We ran r²SCAN on HSE06 geometries on the Na–Al complex (Na_{i}–Al_{Si}) in low quartz (silicon dioxide) (charge +1, spin 1/2, about C1 symmetry, nucleus: O with 2 Si at 1.61 to 1.62 Å, 4.97 Å from the atom with the most spin) (remark: HSE06, which gave the structure, may spread the hole too far) and found that its ¹⁷O quadrupole coupling constant is -5.06 MHz and its Voronoi atomic spin population ρ is 0.020 electrons.

We ran HSE06 on a Mo substitutional on Zr (Mo_{Zr}) in monoclinic zirconium oxide (space group P21/c, no. 14) (most favourable atomic arrangement for each defect charge) (remark: the supercell may bias an open shell's anisotropy; not checked against measurements) and found that its change in defect formation energy at -1.5% volumetric strain under hydrostatic deformation, charge state +1, Fermi level at the VBM is -97 meV, its change in defect formation energy at +1.5% volumetric strain under hydrostatic deformation, charge state +1, Fermi level at the VBM is 83 meV, its ΔE_form (-2% biaxial strain, (001) plane, q = +1, EF at VBM) is -332 meV, its ΔE_form (+2% biaxial strain, (001) plane, q = +1, EF at VBM) is 215 meV, its formation energy change ΔE_form at the VBM for defect charge +1 (uniaxial stress ∥ [100], -1% strain) is -64 meV and its formation energy change ΔE_form at the VBM for defect charge +1 (uniaxial stress ∥ [100], +1% strain) is 62 meV.

When Hf(NMe2)4 adsorbed on GaAs(110), with one OH on each top Ga and one H on each top As (coverage 0.74 per nm², reacted: HfC8H26N4 (with H2 from the surface, on O)) is calculated with r²SCAN+rVV10 (remark: not checked against measurements; the surface is metastable, as it has a lower form; other products may be lower), the ΔE_ads, reactive, from the gas phase (exothermic < 0) is -4.11 eV.

We ran r²SCAN on W on Ga's site with added H near the interface of amorphous Al2O3 on β-Ga2O3(-201) (0.3 Å into β-Ga2O3 from interface 1) (remark: one site in one model; the passivant doesn't stay bonded at the defect; not checked against measurements) and found that its passivation reaction energy (negative if exothermic) exchanging atoms with H2 molecules (Fermi level at mid-gap of β-Ga2O3) is -0.38 eV.

When a Ga atom (bonded to 4 O; 3.65 Å from the defect) at an O vacancy with one H 2.1 Å away (charge -1; as H on metal; the missing O was bonded to 3 Ga; the metals nearest to the vacant site are Ga at 1.4 Å, Ga at 1.6 Å, Ga at 2.2 Å, Ga at 3.2 Å and Ga at 3.6 Å) in Ga2O3 in the amorphous state is calculated with r²SCAN (remark: not checked against measurements; a learned potential made the glass; metals trap two of the electrons; without the cell's charged background, about 0.2 eV higher per unit of positive charge; with the core hole its sign may differ), the initial-state gallium 1s core-electron binding energy minus its mean value in the film without defects is 0.08 eV and the initial-state ΔBE(Ga 1s) vs. the same atom without the defect is -0.08 eV.

When the surface step Al(C2H5)3(ads) → Al(C2H5)2(ads) + C2H5(ads) on Al/Rh-terminated RhAl(110) with a preadsorbed Cl coverage of 5.9 nm⁻² (cell cross-section 1.01 nm^2) is calculated with RPBE//rev-vdW-DF2 (remark: the saddle has no imaginary mode on a rigid slab; the layer rearranges into a higher form than its reference, and a lower one may exist; it binds differently on the clean surface), the change in apparent activation energy relative to the clean surface, both measured from the gas phase is 0.78 eV.

We ran rev-vdW-DF2//r²SCAN+rVV10 on the removal of one surface atom as CCl4(g) on initially bare 4H-SiC(11-20), after adsorbing 14.9 HCl per nm² (1.07 nm² cell) (remark: not checked against measurements; a rebuilt layer, which a real surface needn't reach; an upper bound) and found that its removal energy of the most easily removed site found, with surface species providing any ligands is 7.45 eV.

We ran PBE0-D3(BJ)//ωB97X-D3(BJ) on the gas-phase dissociation Ga(OH)(Me-amd)2 → Ga(OH)(Me-amd) + Me-amd (Me-amd: N,N'-dimethylacetamidinato) (remark: not checked against measurements) and found that its ΔE_diss(0 K) is 3.57 eV.

We ran r²SCAN on interstitial Pd (Pd_{i}) in cubic lanthanum(III) oxide (space group Ia-3, no. 206) and found that its nearest-neighbour Pd–O distance, charge state +4 is 2.07 Å, its nearest-neighbour Pd–O distance, charge state +3 is 2.09 Å, its nearest-neighbour Pd–O distance, charge state +2 is 2.10 Å, its nearest-neighbour Pd–O distance, charge state 0 is 2.05 Å and its nearest-neighbour Pd–La distance, charge state -3 is 2.67 Å.

When the F–B complex (F_{i}–B_{Ge}) in zinc-blende GeSi (an ordered alloy, charge -1, spin 1/2, about Cs symmetry, nucleus: Ge with 4 Si at 2.40 to 2.41 Å, 3.25 Å from the atom with the most spin) is calculated with HSE06 (remark: this charge is never the stable one; probably depends on the cell's size; the isotropic part lacks core polarization), the germanium-73 hyperfine tensor eigenvalue closest to zero is -21.6 MHz, the principal HFCC A(⁷³Ge), intermediate in magnitude is -23.0 MHz and the ⁷³Ge principal hyperfine coupling constant (largest in magnitude) is -23.3 MHz.

When the intermediate in the aqueous cleavage of the Si-C bond of Si(OH)3-CH3 (a cluster model of a low-k organosilicate) by F⁻ (6 further explicit waters, etchant at 1 mol/L, associative path; at this point: adduct) is calculated with B3LYP-D4/C-PCM, the d(Si–C) for the bond to the leaving group is 1.880 Å, the Si-F bond length (entering group) is 1.845 Å and the angle between the newly formed bond and the leaving-group bond is 88 deg.

We ran r²SCAN on B on Ga's site in wurtzite GaN (space group P63mc) (charge +1, C3v symmetry, local vibrational mode: the 3rd highest of 6, mostly of atoms other than the defect's B, in a phonon gap) (remark: its lab check passed, but had no case like this) and found that its harmonic vibrational frequency is 503 cm⁻¹.

We ran harmonic transition-state theory on optB88-vdW//rev-vdW-DF2 on RhF6(a) → RhF5(a) + F(a) on the Rh(111) surface with a preadsorbed hydrogen density of 9.9 atoms/nm² (cell cross-section 1.01 nm^2) (remark: the same calculation in rev-vdW-DF2 missed its lab check on clean surfaces' barriers; may be too fast, as any rise to the separated fragments isn't counted) and found that its 200 °C forward rate constant, log10(k/s⁻¹) is 6.1, its 300 °C forward rate constant, log10(k/s⁻¹) is 7.3 and its 400 °C forward rate constant, log10(k/s⁻¹) is 8.2.

We ran ωB97M-V/SMD//B3LYP-D4 on the second intermediate species formed when an aqueous H2PO4⁻ ion breaks the silicon–nitrogen bond of the SiCN model compound Si(CH3)2(NH2)-NHSiH3 (3 further explicit waters, etchant at 1 mol/L, associative path; at this point: adduct) and found that its bond order (Wiberg) of the Si–N linkage to the departing fragment is 0.36, its IAO partial charge of the central Si is 1.59 e, its charge of the departing N atom in the intrinsic atomic orbital basis is -0.94 e and its Wiberg bond index of the newly formed Si–O bond is 0.70.

We ran binary-encounter-Bethe (BEB) theory on Hartree-Fock orbitals with an ωB97M-V threshold on gaseous SnO (name: tin monoxide) (remark: not checked against measurements; its ionization threshold is unsure) and found that its electron-impact TICS at 10 eV is 0.0344 Å², its electron-impact TICS at 12 eV is 0.642 Å² and its electron-impact TICS at 15 eV is 1.59 Å².

When the reaction N2H4* → 2 NH2* on Ru(0001) precovered with 2.9 tmm per nm² (1.02 nm² cell, tmm: trimethylenemethane) is calculated with harmonic transition-state theory on optB88-vdW//rev-vdW-DF2 (remark: the same calculation in rev-vdW-DF2 missed its lab check on clean surfaces' barriers), the 200 °C forward rate constant, log10(k/s⁻¹) is 10.5, the 300 °C forward rate constant, log10(k/s⁻¹) is 11.0, the 400 °C forward rate constant, log10(k/s⁻¹) is 11.3 and the log10 of the reverse rate constant in s⁻¹ at 300 °C, per site at unit coverages is -6.3.

When Tc on Hf's site in monoclinic HfO2 (space group P21/c) (charge +2, spin 1/2, about C1 symmetry, nucleus: Hf with 7 O at 2.04 to 2.25 Å, 3.42 Å from the atom with the most spin) is calculated with PBEsol on HSE06 geometries, the Voronoi atomic spin population ρ is 0.006 electrons.

When interstitial H near the interface of pseudomorphic In0.5Ga0.5P on GaAs(001) (0.4 Å into the GaAs from interface 1, bonded to 1 P at charge +1, bonded to 1 Ga at charge -1) is calculated with TASK (remark: one site in one model; its depth differs with its charge; the same calculation in HSE06 missed its lab check), the energy of the +1/-1 transition level relative to the valence-band edge of GaAs is 0.78 eV.

We ran LAK on r²SCAN geometries on a Ga atom (bonded to 4 O; 2.70 Å from the defect) at interstitial H (charge +1; as a hydroxyl; nearest metals Ga at 2.5 Å, Ga at 2.7 Å, Ga at 2.7 Å, In at 2.7 Å and Ga at 3.3 Å) in non-crystalline In-Ga oxide of metal composition In:Ga = 1:2 (remark: such values missed their lab check; a learned potential made the glass) and found that its ⁷¹Ga NMR quadrupolar coupling parameter C_Q is 13.7 MHz.

When a W substitutional on Ga (W_{Ga}) in IGZO (space group P2/m, no. 10) (Ga and Zn ordered in rows, charge +1, spin 1, about Cs symmetry, nucleus: O with 1 W at 2.03 Å and 3 In at 2.21 to 2.26 Å, 2.03 Å from the atom with the most spin) is calculated with PBEsol on HSE06 geometries, the ¹⁷O isotropic hyperfine coupling constant is -3.99 MHz, the axial component of the ¹⁷O hyperfine tensor, (A∥ − A_iso)/2 is 2.35 MHz, the ¹⁷O quadrupole coupling constant is -0.74 MHz and the Voronoi atomic spin population ρ is 0.085 electrons.

We ran HISS on substitutional F on the O site in amorphous Ga-Zn-O (Ga:Zn = 1:5) (in place of an O atom that was bonded to four Zn atoms at 1.93, 1.95, 1.95 and 2.02 Å) (remark: a learned potential made the glass; not checked against measurements; one site in one model) and found that its reaction energy Er for occupying the vacant O site from ½F2 (charge state going from +2 to +1, electron chemical potential at the CBM, negative if downhill) is -6.40 eV.

When scission of the Si-O bond of SiF3-OSi(CH3)3 by water in aqueous medium, with SiF3-OSi(CH3)3 a cluster model of a silylated oxide or low-k film (in neat water with 3 additional explicit waters, associative route) is calculated with ωB97M-V/SMD//B3LYP-D4 (remark: this method missed its lab check; the change with temperature is unreliable), the activation free energy at 80 °C (largest rise from the reactants or any earlier minimum) is 50.6 kJ/mol, the log₁₀(k_TST/s⁻¹) per bond (pure H₂O, 80 °C) is 5.4, the activation free energy at 160 °C (largest rise from the reactants or any earlier minimum) is 64.4 kJ/mol and the log₁₀(k_TST/s⁻¹) per bond (pure H₂O, 160 °C) is 5.2.

When an O atom (bonded to 1 In, 2 Ga and 1 Zn; 3.13 Å from the defect) at an O vacancy holding one H (charge +1; as H on metal; the missing O was bonded to 1 In and 2 Ga; nearest metals Ga at 1.6 Å, In at 2.5 Å, Ga at 2.8 Å, Ga at 2.8 Å and In at 3.2 Å) in amorphous InGaZnO_x (In/Ga/Zn molar ratio 2/3/1) is calculated with r²SCAN (remark: such values missed their lab check; a learned potential made the glass; includes a lasting rearrangement of the glass), the oxygen-17 quadrupolar coupling C_Q is 2.87 MHz and the quadrupolar asymmetry is 0.51.

When the aqueous oxidation of the Si-Si bond of SiH(OH)-SiH2 in the ring SiH(OH)(SiH2)5 (a cluster model of amorphous silicon) by HO2⁻ (with 3 extra water molecules treated explicitly, 1 mol L⁻¹ etchant, oxidation via a multistep mechanism) is calculated with r²SCAN-D4/SMD//B3LYP-D4 (remark: this method missed its lab check; the change with temperature is unreliable), the log10 of the per-bond transition state theory rate in s⁻¹ at 80 °C in 1 M etchant is 7.2.